Computed values

With DFT (LDA), we obtain for tetragonal SnCuAg2Se4 [I-4] an electronic DOS in a window of about ±0.4 eV centered on the Fermi energy of 0.535 states/eV per atom.
Calculations on Ag on the Pt site in monoclinic NiPt2Fe2Mn [P2/m] (1-in-16 replacement) with DFT-PBEsol yield an electronic DOS in a window of about ±0.4 eV centered on the Fermi energy of 0.985 states/eV per atom, a net spin magnetization integrated over the cell of 0.000 μ_B and a maximum atom-resolved spin moment of 3.438 μ_B.
With v2-sregTM, we obtain for a neutral native Au interstitial in tetragonal SnAu2Y2 [P4_2/mnm] (40-atom simulation cell) an electronic DOS in a window of about ±0.4 eV centered on the Fermi energy of 0.462 states/eV per atom.
With r²SCAN+SOC, we obtain for Cd substituting for Ga in TlSe-type InGaSe2 [I4/mcm] (1 in 8) an electronic DOS in a window of about ±0.4 eV centered on the Fermi energy of 0.218 states/eV per atom.
Calculations on Cd substituting for Ag in IrAgCu6 [P4/mmm] (1 in 4) with DFT-HSE06 yield an electronic DOS in a window of about ±0.4 eV centered on the Fermi energy of 0.296 states/eV per atom.
With mBEEF, we obtain for a neutral Ga vacancy in tetragonal GaCa5Ge2 [I4/mcm] (32-atom simulation cell) an electronic DOS in a window of about ±0.4 eV centered on the Fermi energy of 0.512 states/eV per atom.
Calculations on a neutral Zr vacancy (4-fold site) in trigonal PtZr6Ge2 [P31m] (27-atom simulation cell) with r²SCAN+SOC yield an electronic DOS in a window of about ±0.4 eV centered on the Fermi energy of 0.880 states/eV per atom.
With DFT-r2SCAN, we obtain for Bi on the Sb site (3-fold site) in monoclinic BaSb3 [C2/m] (1-in-24 replacement) an electronic DOS in a window of about ±0.4 eV centered on the Fermi energy of 0.164 states/eV per atom.
With N12, we obtain for a neutral Zr vacancy in Sc2ZrPd3 [P4/mmm] (24-atom cell) an electronic DOS in a window of about ±0.4 eV centered on the Fermi energy of 0.828 states/eV per atom.
Calculations on a neutral Fe-on-In antisite in Fe3In [P63/mmc] (24-atom cell) with DFT-r2SCAN yield an electronic DOS in a window of about ±0.4 eV centered on the Fermi energy of 0.624 states/eV per atom, a degree of spin polarisation around E_F of -49.01 %, a net spin magnetization integrated over the cell of 51.6 μ_B and a maximum atom-resolved spin moment of 3.053 μ_B.
Calculations on Zr8C3N2 [C2/m] with DFT (LDA) yield an electronic DOS in a window of about ±0.4 eV centered on the Fermi energy of 0.413 states/eV per atom.
Calculations on orthorhombic NbTi4N5 [Fmmm] with mBEEF yield an electronic DOS in a window of about ±0.4 eV centered on the Fermi energy of 0.434 states/eV per atom.
Calculations on Sc2TiNbGe2 [P-4m2] with vdW-DF3-opt1 yield an electronic DOS in a window of about ±0.4 eV centered on the Fermi energy of 0.776 states/eV per atom.
With DFT-r2SCAN, we obtain for a neutral Sn vacancy (site 3 of 3) in tetragonal Sn4AgPt3Sr2 [P-4m2] (30-atom simulation cell) an electronic DOS in a window of about ±0.4 eV centered on the Fermi energy of 0.441 states/eV per atom.
Calculations on a neutral Ni vacancy in monoclinic Ni2Pt2W [C2/m] (30-atom simulation cell) with DFT-r2SCAN yield an electronic DOS in a window of about ±0.4 eV centered on the Fermi energy of 0.800 states/eV per atom.
With MS-PBEl, we obtain for VMoPt4Si6 [Pm] an electronic DOS in a window of about ±0.4 eV centered on the Fermi energy of 0.218 states/eV per atom.
Calculations on Mg substituting for In in Ti2In [Cmcm] (1 in 12) with DFT-HSE06 yield an electronic DOS in a window of about ±0.4 eV centered on the Fermi energy of 0.618 states/eV per atom.
With DFT-HSE06, we obtain for InGa2NAs2 [P1] an electronic DOS in a window of about ±0.4 eV centered on the Fermi energy of 0.035 states/eV per atom.
Calculations on monoclinic ZnAl3Au2Sc3 [Cm] with optB86b-vdW yield an electronic DOS in a window of about ±0.4 eV centered on the Fermi energy of 0.597 states/eV per atom.
Calculations on Bi on the Cu site in rhombohedral Ni2CuTeO6 [R3] (1-in-4 replacement) with r²SCAN+rVV10 (remark: doubtful: the cells may differ in a second way, such as a distortion that only some of them made, so their differences needn't come from the stated change) yield an electronic DOS in a window of about ±0.4 eV centered on the Fermi energy of 0.113 states/eV per atom.
With rMGGAC, we obtain for triclinic Mg4TeSeS10 [P-1] an electronic DOS in a window of about ±0.4 eV centered on the Fermi energy of 0.216 states/eV per atom.
With r²SCAN+D3(BJ), we obtain for Bi on the Mo site in trigonal MoTiW2S8 [P3m1] (1-in-4 replacement) an electronic DOS in a window of about ±0.4 eV centered on the Fermi energy of 0.229 states/eV per atom.
Calculations on a neutral Ti vacancy in Zr2TiC3 [I4/mmm] (30-atom cell) with DFT-PBEsol yield an electronic DOS in a window of about ±0.4 eV centered on the Fermi energy of 0.296 states/eV per atom.
Calculations on Hf on the Ti site (next to 6 Ga and 6 Ti) in orthorhombic GaTi2 [Cmcm] (6.25% Hf doping) with DFT-PBEsol yield an electronic DOS in a window of about ±0.4 eV centered on the Fermi energy of 1.032 states/eV per atom.
Calculations on As on the Se site (site 1 of 4) in 6R-TaSe2 [R3m] (1-in-16 replacement) with HSE06+D3(BJ) (remark: doubtful: the cells may differ in a second way, such as a distortion that only some of them made, so their differences needn't come from the stated change) yield an electronic DOS in a window of about ±0.4 eV centered on the Fermi energy of 0.388 states/eV per atom.
Calculations on a neutral Ti vacancy in E-phase NiTiSi (24-atom simulation cell) with SOGGA yield an electronic DOS in a window of about ±0.4 eV centered on the Fermi energy of 0.697 states/eV per atom.
Calculations on a neutral Al-on-Y antisite (next to 5 Al, 6 Y and 4 Zn) in Y3Zn2Al3 [Cmcm] (48-atom cell) with DFT (LDA) yield an electronic DOS in a window of about ±0.4 eV centered on the Fermi energy of 0.647 states/eV per atom.
Calculations on Cd on the Ga site (16-fold site) in monoclinic Ga3Y7N2 [P2/m] (1-in-6 replacement) with DFT-HSE06 yield an electronic DOS in a window of about ±0.4 eV centered on the Fermi energy of 0.375 states/eV per atom.
With DFT-HSE06, we obtain for a neutral Mg vacancy (next to 1 Ga, 10 Mg and 1 Zn) in monoclinic GaZnMg6 [C2/m] (32-atom simulation cell) an electronic DOS in a window of about ±0.4 eV centered on the Fermi energy of 0.351 states/eV per atom.
With r²SCAN+SOC, we obtain for Ni on the Zn site (site 3 of 5) in tetragonal InZn7Ca2 [P-4m2] (3.57% Ni doping) an electronic DOS in a window of about ±0.4 eV centered on the Fermi energy of 0.450 states/eV per atom.
With r²SCAN+SOC, we obtain for a neutral Ba interstitial in BaCu3S3 [R-3] (28-atom cell) an electronic DOS in a window of about ±0.4 eV centered on the Fermi energy of 0.428 states/eV per atom.
With SCAN+rVV10, we obtain for tetragonal Ta2P [I4/mcm] an electronic DOS in a window of about ±0.4 eV centered on the Fermi energy of 0.576 states/eV per atom.